| formula | symmetry | system | method | remark | result |
|---|---|---|---|---|---|
| Ga2SiS | I-42d | (110) surface, 7.8 Å film | HISS | - | E_vac − E_VBM 5.79 eV |
| ZrTi3C2Se2 | P3m1 | - | PET-OMAD-S+D3(BJ) (machine-learned potential) | - | elastic tensor component C44 164.1 GPa; Hill-averaged Poisson ratio 0.201 |
| intermetallic WIr₂Co | Ama2, No. 40 | - | DFT (r2SCAN) | doubtful | formation enthalpy -0.23 eV atom⁻¹ |
| Si8C2SnGe5 | Fmm2 | - | hybrid DFT (HSE06) | doubtful: it includes the strain energy of another functional's geometry | Si₄CGe₃–Si₄CSn₃ mixing energy (P4̄m2 endmembers as reference) 16.28 meV atom⁻¹ |
| intermetallic Co₂Pt₂Ni₇ | C2/m, No. 12 | - | optPBE-vdW | - | magnetization M 0.76 μB per atom |
| titanium bismuth antimonide (Ti₂BiSb) | P2₁, No. 4 | - | MS-PBEl | doubtful: it includes the strain energy of another functional's geometry | TiBi–TiSb mixing energy (P213 endmembers as reference) 7.076 meV atom⁻¹ |
| titanium vanadium molybdenum oxide (TiV₂MoO₁₀) | P4, No. 75 | point defect Va_V[0], calculated in a cell of 28 atoms | r²SCAN+rVV10 | - | net spin magnetization integrated over the cell 1 μ_B |
| lanthanum cobalt boride (LaCo₄B₄) | P4₂/n, No. 86 | - | DFT (r2SCAN) | - | average DOS within approximately ±0.4 eV of the Fermi level 0.509 states/eV per atom |
| Ta3NbSe3S3 | Pm | - | DFT-LDA | doubtful: it includes the strain energy of another functional's geometry | formation enthalpy -1.02 eV atom⁻¹ |
| orthorhombic divanadium pentoxide | Pmmn, No. 59 | point defect Ta_V, 1 in every 8 substituted | DFT (PBEsol) | - | energy of substitution -1.38 eV |
| barium scandium ruthenium oxide (Ba₃ScRu₂O₉) | P3̄m1, No. 164 | point defect La_Ba (site 1 of 2), 1 in every 6 substituted | DFT (PBEsol) | - | energy of substitution -1.33 eV |
| BaH₄O₃ | Pmc2₁, No. 26 | point defect Oᵢ[0], 32-site supercell, all Δμ = 0 relative to the elemental phases | vdW-DF | doubtful: it includes the strain energy of another functional's geometry | ΔEf 0.90 eV |